Computed values

alpha-Al2O3, Si-Si pair (Si_Al–Si_Al), charge +1, spin 1/2, about C1 symmetry, nucleus: O with 1 Si at 1.70 Å and 2 Al at 1.85 to 1.96 Å, 2.45 Å from the atom with the most spin by r2SCAN on HSE06 geometries (remark: this charge is never the stable one) => site spin magnetisation (Voronoi-cell integration) 0.084 electrons
HfZrO4 (hafnium zirconium oxide) (space group Pc), Pt replacing Hf, polar orthorhombic phase, Hf and Zr in alternate (001) planes, charge -1, spin 1/2, about C1 symmetry, nucleus: Zr with 7 O at 2.03 to 2.28 Å, 3.22 Å from the atom with the most spin by DD-PBE0 on HSE06 geometries => site spin magnetisation (Voronoi-cell integration) -0.002 electrons
4H-SiC (space group P63mc), S on C's site next to vanadium (V, which isn't a vacancy) on Si's site, 4H polytype, charge 0, spin 3/2, on the quasi-cubic site of C and the quasi-cubic site of Si, about Cs symmetry, nucleus: Si with 4 C at 1.81 to 1.91 Å, 3.2 Å from the atom with the most spin, mean of 2 alike by hybrid DFT (HSE06) => site spin magnetisation (Voronoi-cell integration) 0.029 electrons, integrated s spin density inside the atomic PAW sphere 0.006 electrons, integrated p spin density inside the atomic PAW sphere 0.004 electrons, N_d↑ − N_d↓ in the atom's PAW sphere 0.005 electrons
polar orthorhombic HfO2 (space group Pca21), Sc-Al pair (Sc_Hf–Al_Hf), charge -1, spin 1/2, about C1 symmetry, nucleus: Hf with 7 O at 2.05 to 2.25 Å, 3.61 Å from the atom with the most spin by hybrid DFT (HSE06) (remark: this charge is never the stable one; the electron may be partly the host's own) => site spin magnetisation (Voronoi-cell integration) -0.001 electrons, N_d↑ − N_d↓ in the atom's PAW sphere -0.001 electrons
c-Si, Se-S pair (Se_Si–S_Si), charge +1, spin 1/2, about C3v symmetry, nucleus: Si with 4 Si at 2.35 to 2.37 Å, 5.9 Å from the atom with the most spin, mean of 6 alike by PBEsol on HSE06 geometries (remark: probably depends on the cell's size; sensitive to the k-mesh) => site spin magnetisation (Voronoi-cell integration) 0.006 electrons
Si2N2O (space group Cmc21), F on O's site next to O on N's site, charge +1, spin 1/2, about C1 symmetry, nucleus: Si with 2 N at 1.71 Å and 1 O at 1.86 Å, with the most spin by hybrid DFT (HSE06) (remark: this charge is never the stable one) => site spin magnetisation (Voronoi-cell integration) 0.555 electrons, integrated s spin density inside the atomic PAW sphere 0.147 electrons, integrated p spin density inside the atomic PAW sphere 0.164 electrons, N_d↑ − N_d↓ in the atom's PAW sphere 0.007 electrons
rutile TiO2 (space group P42/mnm), vanadium (V, which isn't a vacancy) on Ti's site, charge -1, spin 1, about D2h symmetry, nucleus: Ti with 6 O at 1.93 to 2.00 Å, 3.57 Å from the atom with the most spin, mean of 4 alike by hybrid DFT (HSE06) => site spin magnetisation (Voronoi-cell integration) 0.005 electrons, N_d↑ − N_d↓ in the atom's PAW sphere 0.005 electrons
tetragonal SrTiO3 (space group I4/mcm), Os replacing Ti, charge +3, spin 1/2, about C1 symmetry, nucleus: Os with 6 O at 1.82 to 1.89 Å, part of the defect and with the most spin by hybrid DFT (HSE06) (remark: some of the distortion may be the host's own) => site spin magnetisation (Voronoi-cell integration) 0.595 electrons, integrated s spin density inside the atomic PAW sphere 0.031 electrons, integrated p spin density inside the atomic PAW sphere 0.005 electrons, N_d↑ − N_d↓ in the atom's PAW sphere 0.613 electrons, f-orbital spin population in the atom's PAW sphere -0.010 electrons
cubic diamond (C), Au on a lattice site, charge +2, spin 1/2, about C3v symmetry, nucleus: Au with 7 C at 1.89 to 2.54 Å, part of the defect, 1.89 Å from the atom with the most spin by hybrid DFT (HSE06) => site spin magnetisation (Voronoi-cell integration) 0.160 electrons, integrated s spin density inside the atomic PAW sphere -0.001 electrons, integrated p spin density inside the atomic PAW sphere 0.158 electrons, N_d↑ − N_d↓ in the atom's PAW sphere 0.071 electrons
zinc-blende GaP (space group F-43m), Ge replacing P, charge 0, spin 1/2, about C1 symmetry, nucleus: P with 4 Ga at 2.36 to 2.39 Å, 3.8 Å from the atom with the most spin by r2SCAN on HSE06 geometries (remark: sensitive to the k-mesh) => site spin magnetisation (Voronoi-cell integration) 0.054 electrons
cubic GaAs, H-Ga pair (H_i–Ga_As), charge 0, spin 1/2, about Cs symmetry, nucleus: As with 4 Ga at 2.44 to 2.47 Å, 3.95 Å from the atom with the most spin, mean of 2 alike by r2SCAN on HSE06 geometries => site spin magnetisation (Voronoi-cell integration) 0.038 electrons
hexagonal La2O3 (space group P-3m1), Si on La's site next to a vacancy of O, charge 0, spin 1/2, on the O site with 4 La at a mean 2.39 Å, about Cs symmetry, nucleus: La with 7 O at 2.33 to 2.77 Å, 3.85 Å from the atom with the most spin, mean of 2 alike by PBEsol on HSE06 geometries (remark: this charge is never the stable one) => site spin magnetisation (Voronoi-cell integration) 0.008 electrons